r2SCAN+rVV10 run on Bi1 Mn5 Pb4 Te10 [C2/m] finished: maximum on-site magnetic moment = 4.45 Bohr magnetons, net magnetization = 0.00 T, magnitude of the spin polarisation P at the Fermi energy = 0.00 %, energy of the lowest non-ferromagnetic order relative to the ferromagnetic state = -26 meV per magnetic atom